Calculated properties

Formula & Symmetry & System & Theory & Calculated widest band gap in the vicinity of the Fermi level [eV] & Calculated ε(lowest unoccupied) − ε(highest occupied) [eV] \\
\hline
hexagonal Ga₃AlSe₄ & P6₃mc, hexagonal & neutral selenium vacancy defect (Vac_Se) (site 4 of 4), 48-atom cell & B1WC & 1.177 & 1.177 \\
Zn8S5Se3 & R3m & neutral Se vacancy (site 3 of 3), 48-atom cell & PBEsol & 1.267 & 1.267 \\